{"formula": "amorphous InGaZnO₄ with a low mass density of 5.53 g cm⁻³", "case": "Ga atom (bonded to 5 O at 1.85 to 2.14 Å), melt-quench model no. 3, without defects", "xc": "HSE06 on r2SCAN geometries", "remark": "such values missed their lab check; a learned potential made the glass", "⁷¹Ga quadrupole coupling constant (C_Q) [MHz]": 11.0}